Computed values

DFT-r2SCAN run on amorphous InGaZnO4 of low density (5.53 g/cm³), In atom (bonded to 5 O; to 6 O without the defect; 2.50 Å from the defect) at an O vacancy (charge 0; the missing O was bonded to 2 In, 1 Ga and 1 Zn; nearest metals Ga at 1.4 Å, Zn at 1.6 Å, In at 2.5 Å, In at 2.9 Å and Ga at 3.1 Å) (remark: not checked against measurements; a learned potential made the glass; with the core hole its sign may differ) finished: initial-state In 1s binding-energy shift (relative to its element's mean in the defect-free film) = 0.28 eV, initial-state In 1s binding-energy shift (relative to the same atom without the defect) = 0.10 eV
DFT-r2SCAN run on amorphous 2:1:1 indium-gallium-zinc oxide, In atom (with a share of the trapped electrons; neighbours O at 2.17, 2.21, 2.25 and 2.26 Å; nearest metal Ga at 2.75 Å; 1.69 Å from the defect) at an O vacancy (charge 0; the missing O was bonded to 1 In, 1 Ga and 1 Zn; nearest metals Ga at 1.5 Å, In at 1.7 Å, Zn at 2.0 Å, Ga at 3.1 Å and Zn at 3.5 Å) (remark: not checked against measurements; a learned potential made the glass; with the core hole its sign may differ) finished: initial-state In 1s binding-energy shift (relative to its element's mean in the defect-free film) = 0.58 eV, initial-state In 1s binding-energy shift (relative to the same atom without the defect) = 0.50 eV
DFT-r2SCAN run on amorphous 4:2:3 indium-gallium-zinc oxide, In atom (bonded to 4 O and 1 H; to 5 O without the defect; 1.84 Å from the defect) at interstitial H (charge -1; as H on metal; nearest metals Ga at 1.8 Å, In at 1.8 Å, Zn at 2.5 Å, In at 2.8 Å and Ga at 2.8 Å) (remark: not checked against measurements; a learned potential made the glass; usually not the lowest form at this charge; without the cell's charged background, about 0.2 eV higher per unit of positive charge; with the core hole its sign may differ) finished: initial-state In 1s binding-energy shift (relative to its element's mean in the defect-free film) = 0.23 eV, initial-state In 1s binding-energy shift (relative to the same atom without the defect) = 0.06 eV
DFT-r2SCAN run on amorphous 10:1:1 indium-gallium-zinc oxide, In atom (bonded to 6 O; 3.60 Å from the defect) at an O vacancy holding one H (charge +1; as H on metal; the missing O was bonded to 3 In; nearest metals In at 1.9 Å, In at 2.2 Å, In at 2.8 Å, In at 3.3 Å and In at 3.6 Å) (remark: not checked against measurements; a learned potential made the glass; without the cell's charged background, about 0.2 eV higher per unit of positive charge; with the core hole its sign may differ) finished: initial-state In 1s binding-energy shift (relative to its element's mean in the defect-free film) = 0.40 eV, initial-state In 1s binding-energy shift (relative to the same atom without the defect) = -0.07 eV
DFT-r2SCAN run on amorphous In2O3, In atom (bonded to 6 O; 3.94 Å from the defect) at an O vacancy (charge 0; the missing O was bonded to 4 In; nearest metals In at 1.8 Å, In at 2.0 Å, In at 2.6 Å, In at 3.0 Å and In at 3.7 Å) (remark: not checked against measurements; a learned potential made the glass; it may ionize in a larger cell; with the core hole its sign may differ) finished: initial-state In 1s binding-energy shift (relative to its element's mean in the defect-free film) = 0.13 eV, initial-state In 1s binding-energy shift (relative to the same atom without the defect) = 0.11 eV
DFT-r2SCAN run on amorphous In-Ga-Zn oxide (In:Ga:Zn = 3:1:1), In atom (bonded to 6 O; 3.94 Å from the defect) at interstitial H (charge +1; as a hydroxyl; nearest metals Zn at 2.4 Å, Zn at 2.4 Å, In at 2.6 Å, Zn at 2.8 Å and Zn at 2.9 Å) (remark: not checked against measurements; a learned potential made the glass; without the cell's charged background, about 0.2 eV higher per unit of positive charge; with the core hole its sign may differ) finished: initial-state In 1s binding-energy shift (relative to its element's mean in the defect-free film) = 0.07 eV, initial-state In 1s binding-energy shift (relative to the same atom without the defect) = 0.02 eV
DFT-r2SCAN run on amorphous 3:1:2 indium-gallium-zinc oxide, In atom (bonded to 6 O; 3.81 Å from the defect) at an O vacancy holding one H (charge +1; as H on metal; the missing O was bonded to 2 In, 1 Ga and 1 Zn; nearest metals Zn at 2.0 Å, In at 2.1 Å, Ga at 2.3 Å, In at 2.5 Å and Zn at 3.2 Å) (remark: not checked against measurements; a learned potential made the glass; without the cell's charged background, about 0.2 eV higher per unit of positive charge; with the core hole its sign may differ) finished: initial-state In 1s binding-energy shift (relative to its element's mean in the defect-free film) = -0.09 eV, initial-state In 1s binding-energy shift (relative to the same atom without the defect) = 0.34 eV
DFT-r2SCAN run on amorphous InGaO_x (In/Ga = 3/1), In atom (bonded to 6 O; 3.60 Å from the defect) at an O vacancy holding two H (charge 0; as two H on metals; the missing O was bonded to 3 In; nearest metals In at 1.9 Å, In at 2.1 Å, In at 2.1 Å, In at 3.7 Å and In at 3.7 Å) (remark: not checked against measurements; a learned potential made the glass; with the core hole its sign may differ) finished: initial-state In 1s binding-energy shift (relative to its element's mean in the defect-free film) = 0.07 eV, initial-state In 1s binding-energy shift (relative to the same atom without the defect) = 0.07 eV